## polar o-Hf0.75Zr0.25O2 with 6.25% of the cations replaced by Ca and 3.12% of the O sites left vacant as compensation, unstressed, one Hf23Zr7Ca2O62 SQS, uniform polarization inversion, polar → tetragonal → reversed polar
r²SCAN+rVV10 results
remark: this method missed its lab check; the tetragonal structure is distorted; real films switch at far lower fields
Ec (intrinsic, max. path slope, forward): 13.7 MV/cm
Ec,int from the path's maximum slope, backward direction: 10.0 MV/cm

## interstitial hydrogen in amorphous tin zinc oxide (Sn:Zn = 2:1), 12 electron-trapping sites sampled, Fermi level at the CBM
HSE06 hybrid DFT results
remark: a learned potential made the glass; not checked against measurements
proportion of sites with equilibrium charge state +1: 100 %